Calculations on Al_Ru in LiAg3Ru2O6 [#12] (1-in-6 replacement) with HSE06 yield a near-Fermi-level density of states (DOS, window half-width ≈ 0.4 eV) of 0.080 states/eV per atom, a spin polarization P close to the Fermi level of -99.66 %, a net spin magnetic moment per cell of 11 Bohr magnetons and a maximum spin magnetic moment on a single atom of 1.549 Bohr magnetons. With HSE06, we obtain for BaZn2Ga6 [#123] (remark: doubtful) a near-Fermi-level density of states (DOS, window half-width ≈ 0.4 eV) of 0.283 states/eV per atom. With HSE06, we obtain for Ru substituting for In in PdIn [Pm-3m] (1 in 16) a near-Fermi-level density of states (DOS, window half-width ≈ 0.4 eV) of 0.311 states/eV per atom. With GAM, we obtain for SrLaIr [P3m1] a near-Fermi-level density of states (DOS, window half-width ≈ 0.4 eV) of 0.580 states/eV per atom. Calculations on Sc2C [P-3m1] with LDA yield a near-Fermi-level density of states (DOS, window half-width ≈ 0.4 eV) of 0.873 states/eV per atom. With r2SCAN, we obtain for Fe_Ir in HfIrRhSn [#119] (20% Fe substitution) (remark: doubtful: the average over energy may be far from the value at the Fermi level itself, and can even change the other way) a near-Fermi-level density of states (DOS, window half-width ≈ 0.4 eV) of 0.319 states/eV per atom. Calculations on Sr2Pd3ZnSi4 [#21] with HISS yield a near-Fermi-level density of states (DOS, window half-width ≈ 0.4 eV) of 0.316 states/eV per atom. With LDA, we obtain for Zn_In in V4InC2Sb [#187] (1-in-4 replacement) a near-Fermi-level density of states (DOS, window half-width ≈ 0.4 eV) of 0.793 states/eV per atom. Calculations on Bi_As in La4Ge2As [#122] (1-in-4 replacement) with r2SCAN+SOC yield a near-Fermi-level density of states (DOS, window half-width ≈ 0.4 eV) of 0.711 states/eV per atom. With AM05, we obtain for neutral Va_Sb in Ca2Pd3Sb2 [#12] (supercell of 28 atoms) a near-Fermi-level density of states (DOS, window half-width ≈ 0.4 eV) of 0.402 states/eV per atom. Calculations on O_N (site 3 of 3) in TaNbCN [#156] (1-in-12 replacement) with r2SCAN yield a near-Fermi-level density of states (DOS, window half-width ≈ 0.4 eV) of 0.352 states/eV per atom. With SOGGA11, we obtain for Ge6Si5C3 [#8] a near-Fermi-level density of states (DOS, window half-width ≈ 0.4 eV) of 0.109 states/eV per atom. With HSEsol, we obtain for Ag_Mo in TiNbMo2 [#123] (1-in-16 replacement) a near-Fermi-level density of states (DOS, window half-width ≈ 0.4 eV) of 0.841 states/eV per atom. With r2SCAN, we obtain for Pb substituting for In in Pd2InS3 [P-3m1] (1 in 6) a near-Fermi-level density of states (DOS, window half-width ≈ 0.4 eV) of 0.439 states/eV per atom. Calculations on Zr2IrPt3Si4 [P-4m2] with PBEsol yield a near-Fermi-level density of states (DOS, window half-width ≈ 0.4 eV) of 0.230 states/eV per atom. With rVV10, we obtain for neutral Va_Nb (next to 1 C and 5 N) in TiNbCN [#99] (supercell of 32 atoms) a near-Fermi-level density of states (DOS, window half-width ≈ 0.4 eV) of 0.366 states/eV per atom. With AM05, we obtain for In_Pd (site 2 of 3) in La4PtPd3 [#25] (16.7% In substitution) a near-Fermi-level density of states (DOS, window half-width ≈ 0.4 eV) of 0.793 states/eV per atom. With PBEsol, we obtain for Ti4Ir3 [R-3] a near-Fermi-level density of states (DOS, window half-width ≈ 0.4 eV) of 0.997 states/eV per atom. With HISS, we obtain for In2GaSb3 [#12] a near-Fermi-level density of states (DOS, window half-width ≈ 0.4 eV) of 0.275 states/eV per atom. Calculations on Pd2NiSe4 [Imma] with r2SCAN yield a near-Fermi-level density of states (DOS, window half-width ≈ 0.4 eV) of 0.516 states/eV per atom. Calculations on Se substituting for N in TaMoN [P4/nmm] (6.25% Se) with mBEEF yield a near-Fermi-level density of states (DOS, window half-width ≈ 0.4 eV) of 0.291 states/eV per atom. Calculations on ordered Zr1.875Ti0.125Co [#44] with PBEsol yield a near-Fermi-level density of states (DOS, window half-width ≈ 0.4 eV) of 1.189 states/eV per atom. Calculations on W_Pu in PuPt2 [#227] (1-in-8 replacement) with PBEsol yield a near-Fermi-level density of states (DOS, window half-width ≈ 0.4 eV) of 2.105 states/eV per atom, a spin polarization P close to the Fermi level of 72.21 %, a net spin magnetic moment per cell of 35.56 Bohr magnetons and a maximum spin magnetic moment on a single atom of 4.923 Bohr magnetons. Calculations on P_N in Ti4AlCN2 [#194] (8.33% P substitution) with PBEsol yield a near-Fermi-level density of states (DOS, window half-width ≈ 0.4 eV) of 0.405 states/eV per atom.